Computed values

r2SCAN+U predicts that HoCuO3 in P63cm (remark: 4f moments left out) has a magnetic moment of 0.00 μB per atom.
r2SCAN meta-GGA predicts that CdCr2Te4 in Fd-3m has a magnetic moment of 0.86 μB per atom.
r2SCAN meta-GGA predicts that Ac3ThBi4 in R-3m has a magnetic moment of 0.00 μB per atom.
HSE06 hybrid DFT gives PtPdSe₂ in P4₂/m, #84 a magnetic moment of 0.00 μB per atom.
r2SCAN meta-GGA predicts that LiNiAl4As2 in R-3m has a magnetic moment of 0.00 μB per atom.
r2SCAN+rVV10 predicts that Ga₂Ir₂Mg in P3̄m1, #164 has a magnetic moment of 0.00 μB per atom.
r2SCAN+rVV10 predicts that BiAu₂Sr₄As in P4/mmm, #123 has a magnetic moment of 0.00 μB per atom.
r2SCAN meta-GGA gives PtAu4 in I4/m a magnetic moment of 0.00 μB per atom.
r2SCAN meta-GGA gives orthorhombic dinickel silicide a magnetic moment of 0.00 μB per atom.
r2SCAN+rVV10 predicts that NbBaO₃ in P6₃/mmc, #194 has a magnetic moment of 0.00 μB per atom.
r2SCAN+U gives BiMnGaO5 in Pbam a magnetic moment of 0.00 μB per atom.
r2SCAN+rVV10 gives Bi₅NiSrLi₃ in P2₁/m, #11 a magnetic moment of 0.00 μB per atom.
r2SCAN+rVV10 predicts that PbPtSe in Pca21 has a magnetic moment of 0.00 μB per atom.
r2SCAN+U gives VTl₂O₄ in P3̄m1, #164 a magnetic moment of 0.00 μB per atom.
SCAN gives CuGeSi3 in P-3m1 a magnetic moment of 0.00 μB per atom.
r2SCAN+rVV10 predicts that ZnCdSb₄ in P2₁2₁2₁, #19 has a magnetic moment of 0.00 μB per atom.
HSE06 hybrid DFT predicts that MgGe₂Br₆ in Pa3̄, #205 has a magnetic moment of 0.00 μB per atom.
r2SCAN meta-GGA predicts that hexavanadium tridecaoxide (V₆O₁₃) in Fmmm, #69 (remark: the magnetic order is undecided) has a magnetic moment of 0.00 μB per atom.
r2SCAN+U gives MgV₂O₁₀P₂ in P2₁/c, #14 a magnetic moment of 0.00 μB per atom.
r2SCAN+U gives Ni₂Nd₃Sb₃O₁₄ in C2, #5 (remark: 4f moments left out) a magnetic moment of 0.00 μB per atom.
r2SCAN meta-GGA predicts that TaNaO₂ in P2₁/m, #11 has a magnetic moment of 0.00 μB per atom.
r2SCAN+rVV10 predicts that Bi2As in Imma has a magnetic moment of 0.00 μB per atom.
r2SCAN meta-GGA gives Sn₂Ni₄Ca in I4/mcm, #140 a magnetic moment of 0.00 μB per atom.
HSE06+D3 gives mercury(II) iodide (HgI₂) in Cmce, #64 a magnetic moment of 0.00 μB per atom.
r2SCAN+U predicts that WV₂O₆ in Pbcn, #60 has a magnetic moment of 0.00 μB per atom.
rev-vdW-DF2 gives carbon dioxide (CO₂) in R3̄m, #166 a magnetic moment of 0.00 μB per atom.
r2SCAN+rVV10 gives titanium oxynitrate (TiO(NO₃)₂) in Cmc2₁, #36 a magnetic moment of 0.00 μB per atom.
r2SCAN+rVV10 predicts that AlAgTlF₇ in Imma, #74 has a magnetic moment of 0.00 μB per atom.
r2SCAN meta-GGA predicts that YbLa₄Si₃O₁₃ in P6₃, #173 has a magnetic moment of 0.00 μB per atom.
rev-vdW-DF2 gives Os₂ScC in Immm, #71 a magnetic moment of 0.00 μB per atom.
r2SCAN+rVV10 gives AgCsTe in R3m, #160 a magnetic moment of 0.00 μB per atom.
r2SCAN meta-GGA predicts that Zr₂ScMgN₄ in I4̄m2, #119 has a magnetic moment of 0.00 μB per atom.